Simulation summary

bare (0001) surface of α-Al2O3, ordered monolayer of the thiol C11H22S (R-SH → RS* + H*, R = undec-10-enyl, H* on a surface anion), 2.56 molecules per square nanometre, with 1 in the computational cell by BEEF-vdW on rev-vdW-DF2 geometries (remark: this kind of calculation missed its lab check; such changes were mostly too negative) => coating-induced vacuum level shift without band bending 0.77 eV
the reaction Ni(CH2CHCH2)Cp(g) + 2 SiH4(g) → NiSi2(s) + CpH(g) + CH3CHCH2(g) + 3 H2(g) by ωB97M-V with measured sublimation enthalpies and rev-vdW-DF2's formation energy of the solid (remark: this method missed its lab check) => change in enthalpy on reaction, ΔH, at 298 K -2.93 eV
an adatom of Si on free-standing monolayer h-BN by rev-vdW-DF2 => most stable charge state for EF at midgap 0.00 e
half-OH, half-H terminated Si(100)-(2×1) surface (one of each per dimer, every OH on the same side of the row), etch step (*Si)2(*SiH)Si(OH) + HF(g) → (*Si)2(*SiH)SiF + H2O(g) (HF replacing OH), 1.18 nm² slab cell by ωB97M-V//r²SCAN+rVV10 with a CCSD(T) cluster correction (remark: r2SCAN+rVV10 missed its lab check on barriers) => activation energy from the adsorbed state 1.02 eV, ETS relative to the separated reactants 0.38 eV, reverse activation barrier relative to the adsorbed products 1.09 eV